At the r2SCAN level, Cd4S3Te (space group Cm) (remark: doubtful) shows a directional harmonic mean hole mass ⟨1/mh*⟩⁻¹ of 0.349 m0.
According to PBEsol, PbZrCaSrO6 (space group R3, #146) (remark: doubtful) has a directional harmonic mean hole mass ⟨1/mh*⟩⁻¹ of 2.140 m0.
According to r2SCAN+rVV10, ScGeBiTe4 (space group R3m, #160) has a directional harmonic mean hole mass ⟨1/mh*⟩⁻¹ of 0.200 m0.
According to vdW-DF-cx, La4SOSe4 (space group Amm2, #38) has a directional harmonic mean hole mass ⟨1/mh*⟩⁻¹ of 0.600 m0.
According to HLE16, ordered In0.25Ga0.75P0.5Sb0.5 (space group C2, #5) has a directional harmonic mean hole mass ⟨1/mh*⟩⁻¹ of 0.120 m0.
According to TASK, Mg2HgO3 (space group C2/m) has a directional harmonic mean hole mass ⟨1/mh*⟩⁻¹ of 1.009 m0.
At the r2SCAN+D3(BJ) level, Mg4Se2I3Br (space group Cm) shows a directional harmonic mean hole mass ⟨1/mh*⟩⁻¹ of 0.605 m0, a Voigt–Reuss–Hill shear modulus of 14.82 GPa, a modulus of elasticity (Hill average) of 37.17 GPa, a ΔH_mix relative to Mg2SeI2 (P-3m1) and Mg2SeBr2 (P-3m1) of 3.148 meV per atom and a Poisson's ratio (Voigt–Reuss–Hill average) of 0.254.
At the LDA level, a 2D sheet of scandium oxychloride (ScOCl) (space group Pmmn, #59) (3 layers) (remark: doubtful) shows a directional harmonic mean hole mass ⟨1/mh*⟩⁻¹ of 0.741 m0.